Formula, Symmetry, Case, Functional, Remark, Result
AlN, -, "Sc_Al defect, neutral defects, 1 × 10²⁰ cm⁻³, directionally averaged", PBEsol (partly with r2SCAN force constants) + T-matrix and Boltzmann transport, the same calculation in r2SCAN missed its lab check, lattice thermal conductivity at 300 K (with only the defect's mass change) 248 W/(m K); lattice thermal conductivity at 300 K (with only the defect's force-constant change) 221 W/(m K)
4H-SiC, P63mc, "interstitial H next to interstitial H, in its lowest form at each charge", HSE06 hybrid DFT, the pair may not be bound; not checked against measurements, transition level above the valence band top at a hydrostatic volume change of -1.5% (0/-2) 2.818 eV; transition level above the valence band top at a hydrostatic volume change of +1.5% (0/-2) 2.792 eV; transition level above the valence band top at -2% biaxial strain in the (001) plane (0/-2) 2.700 eV; transition level above the valence band top at +2% biaxial strain in the (001) plane (0/-2) 2.708 eV; transition level above the valence band top at -1% strain under uniaxial stress along [100] in the most favourable orientation (0/-2) 2.732 eV; transition level above the valence band top at +1% strain under uniaxial stress along [100] in the most favourable orientation (0/-2) 2.767 eV
isolated Ir adatom on graphene, -, -, r2SCAN+rVV10, this method missed its lab check on metal adatoms, adsorption energy from the free atom (negative if bound) -1.177 eV
the reaction SiIN(C(CH3)(NCH(CH3)2))(CH(CH3)2)* → iPr-amd* + SiI* on Co/Si-terminated CoSi(100), -, "iPr-amd: N,N'-diisopropylacetamidinate", r2SCAN+rVV10//rev-vdW-DF2, "the same calculation in rev-vdW-DF2 missed its lab check; no saddle, as the path falls straight to the products; the slab's lower magnetic state isn't used", energy of the proposed path's top above the adsorbed reactant 0.18 eV
the gas-phase reaction CHCCHCCHCHO → CHCCHCCH + HCO, -, -, a collision-limit estimate on PBE0-D3(BJ) with Lindemann falloff, not checked against measurements, "log10 of an upper bound on the rate constant in s⁻¹ (300 °C, in 100 Pa of N2) -8.0"
interstitial C at the Σ7 (321)[-111] symmetric tilt grain boundary in CsCl-type RuAl, -, 1 solute atom per 1.00 nm², r2SCAN meta-GGA, not checked against measurements; the host has moments that may be an artifact, Rice-Wang change in the work of separation per solute atom (negative if embrittling) (solute at its most stable site on either fracture surface) -0.35 eV; change in the work of separation per area (solute at its most stable site on either fracture surface) -0.06 J/m²; free-surface segregation energy from an interstitial site in bulk RuAl (negative if bound) (solute at its most stable site on either fracture surface) -1.53 eV
gaseous Ru(MeCp)2, -, name: bis(methylcyclopentadienyl)ruthenium, ωB97X-D3(BJ), -, Hirshfeld charge on the Ru atom 0.30 e; Hirshfeld charge on each methylcyclopentadienyl ligand -0.15 e
oxygen vacancy (V_O) close to the interface between amorphous SiO2 and amorphous InGaZnO4, -, "site in the amorphous InGaZnO4 film, 1.2 Å off interface 2, CN = 3 (In)", HSE06 hybrid DFT, one site in one model; includes a wider rearrangement of the stack; not converged with the cell's size; a lower structure may be missing; this method missed its lab check, effective correlation energy U (charge +1) -0.69 eV
Si0.5Ge0.5(100)(2×1) with one H per dimer atom, -, "etch step (*Ge)2GeF2 + HF(g) → (*Ge)GeF3 + *GeH (HF breaking the Ge-Ge back bond; once the site has reacted with 1 HF), surface unit cell of 1.22 nm²", HSE06-D3(BJ)//r2SCAN+rVV10, r2SCAN+rVV10 missed its lab check on barriers; one random arrangement of the alloy, activation barrier (from the adsorbed state) 2.02 eV; transition-state energy (relative to the separated reactants) 1.63 eV; reverse barrier 1.58 eV
elementary step Ru(acac)2* + H* → Ru(acac)* + acacH* over Ru(10-15), -, "Hacac: acetylacetone (enol), acac: acetylacetonate", rev-vdW-DF2, "close to its periodic image, so may depend on the cell's size", Ru-O distance in the transition state (breaking bond) 3.43 Å; O-H distance in the transition state (forming bond) 1.38 Å; magnitude of the transition state's imaginary frequency (rigid slab) 1065 cm-1; net Bader charge on the adsorbate in the transition state -0.99 e; zero-point correction to the forward barrier -0.12 eV
amorphous In-Ga-Zn oxide (In:Ga:Zn = 3:1:1), -, "In atom (neighbours O at 2.03, 2.03, 2.14, 2.23 and 2.23 Å; nearest metal Ga at 3.05 Å; 2.49 Å from the defect) at an O vacancy (charge +2; the missing O was bonded to 2 In and 2 Zn; nearest metals Zn at 2.2 Å, In at 2.4 Å, In at 2.5 Å, Zn at 2.7 Å and Ga at 3.4 Å)", r2SCAN meta-GGA, "such values missed their lab check, which had only other elements; a learned potential made the glass", quadrupole coupling C_Q of ¹¹⁵In -307 MHz; field-gradient asymmetry η 0.23
a-Ga2O3, -, "O atom (neighbours Ga at 1.82 Å (which has 4 O), Ga at 1.84 Å (4 O), Ga at 2.04 Å (4 O); 2.53 Å from the defect) at an O vacancy holding two H (charge 0; as two H on metals; the missing O was bonded to 3 Ga; nearest metals Ga at 1.8 Å, Ga at 1.8 Å, Ga at 2.5 Å, Ga at 3.1 Å and Ga at 3.5 Å)", LAK ΔSCF on r2SCAN geometries, not checked against measurements; a learned potential made the glass, core-level O 1s binding-energy shift (relative to its element's mean in the defect-free film) -0.58 eV
"OH-covered monoclinic HfO2(-111) (2.3 terminal OH nm⁻², 2.3 bridging OH nm⁻²)", -, "band of the bend of OH bonded to two Hf (the lower in wavenumber of 2 such; 2 modes per cell) at the reacting site before the step O-H* + HfCl4 → O-HfCl3* + HCl, 1.3 nm² supercell", GGA-PBEsol, "not checked against measurements; rough, from few k-points", "infrared intensity (per cell, summed over both in-plane directions) 280 km/mol"
melt-quenched amorphous InGaZnO4 (quench rate 270 K/ps), -, "O atom (bonded to 2 In and 2 Zn; 3.48 Å from the defect) at interstitial H (charge -1; as a hydroxyl; nearest metals Zn at 2.5 Å, In at 2.5 Å, In at 2.7 Å, Zn at 2.7 Å and Zn at 2.8 Å)", LAK on r2SCAN geometries, "such values missed their lab check; a learned potential made the glass; the structure isn't a minimum in HSE06; it may ionize in a larger cell; metals trap two of the electrons, and in HSE06 such forms are almost never as stable as charge +1; includes a lasting rearrangement of the glass", quadrupole coupling C_Q of ¹⁷O -2.09 MHz
"BF3 adsorbed on hydroxylated bixbyite Y2O3(111), with 3.1 bridging OH per nm²", -, "coverage 0.52 per nm², intact", r2SCAN+rVV10, -, shortest bond from adsorbate F to surface Y 2.39 Å; shortest bond from adsorbate B to surface O 1.41 Å; largest change in B-F bond length on adsorption 0.171 Å
the gas-phase reaction Mo(N(CH3)2)4 + SiH3OH → Mo(N(CH3)2)3(OSiH3) + HN(CH3)2, -, "second reactant: a molecular model of a lone silanol, in its smallest model; surface modeled: silica", r2SCAN-D4//ωB97X-D3(BJ), not checked against measurements, reaction enthalpy at 298 K -26.3 kJ/mol
wurtzite-type GaN substituted with beryllium on 12.5% of the cation sites and compensating nitrogen vacancies on 4.17% of the nitrogen sites, -, "fully relaxed, one Ga42Be6N46 SQS, lowest unconstrained polarization switching pathway found for 48 f.u.", DFT-LDA, not checked against measurements, switching barrier 99.8 meV per formula unit
bare Ru(0001) versus amorphous SiO2 with 4.1 F per nm², -, "initial uptake of RuO4 with no inhibitor, precursor at 10 Pa", transition-state theory on r2SCAN+rVV10 (no better than guessing on published processes), "this method missed its lab check on sticking probabilities; first steps on ideal surfaces, not a film's selectivity; one patch of a glass that a learned potential made; the limits are for a further step that takes 1 s or no time; the slab has a lower form; this approach missed its lab check on selectivity; uptake on Ru(0001) may be too high; uptake on fluorinated SiO2 may be too high", lower limit of log10 of the uptake rate on Ru(0001) over that on fluorinated SiO2 (150 °C) 11.2; lower limit of log10 of the uptake rate on Ru(0001) over that on fluorinated SiO2 (250 °C) 9.9; lower limit of log10 of the uptake rate on Ru(0001) over that on fluorinated SiO2 (350 °C) 8.9; upper limit of log10 of the uptake rate on Ru(0001) over that on fluorinated SiO2 (150 °C) 23.9; upper limit of log10 of the uptake rate on Ru(0001) over that on fluorinated SiO2 (250 °C) 22.5; upper limit of log10 of the uptake rate on Ru(0001) over that on fluorinated SiO2 (350 °C) 21.5
β-N4Si3, -, "V_Si defect, charge -3, spin 1/2, about Cs symmetry, nucleus: N with 3 Si at 1.73 Å, 2.81 Å from the atom with the most spin", DD-PBE0 on HSE06 geometries, -, isotropic ¹⁴N hyperfine coupling a 1.45 MHz; axial ¹⁴N hyperfine coupling b (A∥ = a + 2b) 0.91 MHz; quadrupole coupling eQVzz/h of ¹⁴N -2.58 MHz; net spin on the atom (in its Voronoi cell) 0.013 electrons
F-terminated α-cristobalite SiO2(101) (4.9 F/nm²), -, "Si atom (bonded to N and 3 C) of intact adsorbed SiMe3(NMe2), coverage = 0.61/nm2", PBEsol ΔSCF on r2SCAN+rVV10 geometries, "its lab check passed, but had no case like this", "core-level Si 2p3/2 binding energy (from the vacuum level of the adsorbate-free surface, calibrated to one measured line) 107.12 eV; core-level Si 2p3/2 binding-energy shift (relative to the substrate's own line) -2.39 eV"
isolated neutral Al–Ba atom pair, -, "spin treatment: unrestricted, state: lowest found", scalar-relativistic CCSD(T), unlike r2SCAN's, net number of unpaired spins (0.8 Å apart) 3; net number of unpaired spins (0.9 Å apart) 3; net number of unpaired spins (1 Å apart) 3
amorphous In-Ga-Zn-O (In:Ga:Zn = 3:1:2), -, "In atom (neighbours O at 2.00, 2.08, 2.23, 2.24 and 2.25 Å; nearest metal Zn at 3.13 Å; 2.74 Å from the defect) at interstitial H (charge 0; as H on metal; nearest metals Zn at 1.7 Å, Zn at 1.9 Å, In at 2.7 Å, Ga at 3.1 Å and In at 3.3 Å)", LAK on r2SCAN geometries, a learned potential made the glass; the structure isn't a minimum in HSE06; this form is never the stable one in HSE06, net s spin on the atom (in its PAW sphere) -0.002 electrons; net p spin on the atom (in its PAW sphere) -0.003 electrons; net d spin on the atom (in its PAW sphere) 0.000 electrons
monoclinic P21/c ZrO2 doped with 12.5% Ge on the cation sites, -, "fully relaxed Zr28Ge4O64 supercell, one special quasi-random structure", r2SCAN+rVV10, the monoclinic phase is strongly distorted, density 5.798 g/cm³; effective polar phonon frequency 332 cm-1
6-cation-layer free-standing (0001) slab of hexagonal wurtzite GaN (P63mc), -, before adsorption, r2SCAN+rVV10, not checked against measurements, effective coordination number in cation layer 1 (counted from the polarization's positive face) 3.0; effective coordination number in cation layer 2 (counted from the polarization's positive face) 3.9; effective coordination number in cation layer 3 (counted from the polarization's positive face) 4.0; effective coordination number in cation layer 4 (counted from the polarization's positive face) 4.0; effective coordination number in cation layer 5 (counted from the polarization's positive face) 3.9; effective coordination number in cation layer 6 (counted from the polarization's positive face) 3.7